HSE06 predicts that Li2HgSiSe4 (space group Aem2) has a calculated band gap of 2.68 eV. PBEsol gives ReAu3Cu (space group C2/c) (-3% biaxial strain in the (100) plane, other dimensions held) a calculated band gap of 0.00 eV. TM predicts that Mg2HgO3 (space group C2/m) (remark: doubtful: the gap is so narrow that the bands may be crossed or inverted) has a calculated band gap of 0.05 eV. DD-r²SCANH predicts that LiBaYICl5 (space group P1) (on the lattice of LiBaBiICl5) has a calculated band gap of 6.73 eV.